Computed values

| crystal | symmetry | system | experiment | method | remark | mean electron effective mass [electron masses] |
|---|---|---|---|---|---|---|
| SSeW | #8 | nanosheet, 1 layer | - | PBE+D3(BJ) | doubtful | 0.64 |
| CO$_4$Si | #9 | - | - | PBE+D3 | - | 0.58 |
| S$_4$SnZr | #74 | - | - | GGA-PBEsol | - | 0.29 |
| BiLi$_4$NbO$_{12}$TaV | #146 | - | - | r2SCAN meta-GGA | - | 1.70 |
| PtSe$_4$Sn | #12 | nanosheet, 2 layers | - | r²SCAN+rVV10 | - | 0.43 |
| indium monosulfide (InS) | #194 | nanosheet, 2 layers | - | rev-vdW-DF2 | - | 0.21 |
| C$_2$CdCoO$_6$ | #148 | - | - | r2SCAN meta-GGA | - | 2.66 |
| SSeSn | #8 | nanosheet, 1 layer | - | DFT-LDA | doubtful | 0.33 |
| Al$_4$LaO$_{12}$Y$_3$ | #229 | - | - | DFT-LDA | - | 0.48 |
| indium(III) oxide (In$_2$O$_3$) | #60 | - | In2O3 (Ia-3): electron mass 0.3 m_e (density-of-states) | GGA-PBE | - | 0.12 |
| AlCs$_2$GaS$_4$ | #5 | - | - | SCAN | - | 0.39 |
| Al4PAs3 | Pmm2 | - | - | GGA-PBEsol | - | 0.30 |
| AgCrP$_2$Se$_6$ | #5 | nanosheet, 1 layer | - | rev-vdW-DF2 | - | 0.51 |
| GeO$_8$SiSn$_2$ | #47 | - | - | GGA-PBE | - | 0.21 |
| Sc3Al2InN6 | Cm | - | - | optB86b-vdW | - | 0.55 |
| cobaltic oxide (Co$_2$O$_3$) | #167 | - | - | r2SCAN meta-GGA | doubtful | 2.99 |
| GeHfO$_8$Si$_2$ | #119 | - | - | GGA-PBE | - | 0.36 |
| B$_4$N$_3$P | #8 | - | - | GFN1-xTB (tight binding) | - | 1.96 |
| ordered Zn$_{0.75}$Cd$_{0.25}$Cl$_2$ | #166 | - | - | r²SCAN+D3(BJ) | - | 0.38 |
| InO$_8$ScTa$_2$ | #3 | - | - | r2SCAN meta-GGA | - | 1.39 |
| sodium antimonite (NaSbO$_2$) | #15 | - | - | DFT-LDA | - | 0.48 |
| LiNaNbO$_6$Ta | #146 | - | - | WC | - | 1.01 |
| Sb$_2$Se$_2$Te | #166 | nanosheet, 2 layers | - | PBE+D3 | - | 0.10 |
| Al$_2$AsIn$_2$P$_2$Sb | #6 | - | - | DFT-LDA | - | 0.09 |
| ordered GeS$_{0.5}$Se$_{0.5}$ | #26 | - | - | GGA-PBEsol | - | 0.24 |
| ordered GaTe$_{0.5}$Se$_{0.5}$ | #156 | - | - | PBE+D3(BJ) | - | 0.08 |
| RbNiCl3 | P63/mmc | - | - | GGA-PBEsol | - | 2.72 |
| molybdenum(VI) oxide-II | #11 | nanosheet, 2 layers | - | GLLB-SC | - | 0.69 |
| ordered TlSe$_{0.5}$S$_{0.5}$ | #46 | - | - | r2SCAN meta-GGA | - | 0.27 |
| Al$_2$As$_5$GaIn$_2$ | #6 | - | - | GGA-PBEsol | - | 0.04 |
| cadmium(II) chloride (CdCl$_2$) | #115 | - | - | r²SCAN+rVV10 | - | 0.35 |
| Cd8Zn3HgS2Se10 | P1 | - | - | GGA-PBE | - | 0.06 |